transition-state theory on r2SCAN+rVV10 (no better than guessing on published processes) gives the initial uptake of bis(cyclopentadienyl)dimethylhafnium with no inhibitor on pair of bare Cu(111) and, as its reference, amorphous Ta$_{2}$O$_{5}$ with 4.7 OH/nm² (precursor partial pressure 10 Pa) (remark: this method missed its lab check on sticking probabilities; first steps on ideal surfaces, not a film's selectivity; one patch of a glass that a learned potential made; the limits are for a further step that takes 1 s or no time; the slab has a lower form; this approach missed its lab check on selectivity; uptake on Cu(111) may be too high; uptake on Ta2O5 may be too high) a lower limit of log10 of the uptake rate on Cu(111) over that on Ta2O5 (150 °C) of -6.3, a lower limit of log10 of the uptake rate on Cu(111) over that on Ta2O5 (250 °C) of -6.0, a lower limit of log10 of the uptake rate on Cu(111) over that on Ta2O5 (350 °C) of -5.7 and a upper limit of log10 of the uptake rate on Cu(111) over that on Ta2O5 (150 °C) of -2.3.